Computed values

r2SCAN+D3(BJ) gives Cs2AuPBr6 (P4/mmm) (remark: doubtful: the k-mesh, or the interpolation on it, may be too coarse) a density of states within about 0.2 eV of the Fermi level of 0.130 states/eV per atom.
rSCAN predicts that TiReGe (P-62m) (uniaxial strain ∥ [11-20]: +2%) (remark: doubtful: the k-mesh, or the interpolation on it, may be too coarse) has a density of states within about 0.2 eV of the Fermi level of 0.215 states/eV per atom.
DFT (PBE) predicts that FeCoNi (I4mm) (at 4 GPa) has a lattice constant a of 2.473 Å, a lattice constant c of 10.75 Å, a density of 8.759 g/cm³, a mean distance to the nearest neighbour of 2.471 Å, a shortest distance from Fe to its first shell of neighbours of 2.473 Å and a longest distance from Fe to its first shell of neighbours of 2.525 Å.
EAM (force field) gives PtNiCu6 (P4/mmm) an elastic constant C44 of 90.54 GPa, a Poisson's ratio (Hill average) of 0.322, a longitudinal speed of sound in a polycrystal of 4.469 km/s, a transverse speed of sound in a polycrystal of 2.290 km/s and an elastic Debye temperature of 337.1 K.